Simulation summary

We ran r2SCAN+rVV10 on VSeS (P6$_{3}$mc) (remark: the magnetic order is undecided) and found that its highest magnetic moment on any atom is 0.95 μ_B, its μ$_{0M}$ is 0.00 T and its energy change from FM to the most stable non-FM ordering is -1 meV per magnetic atom.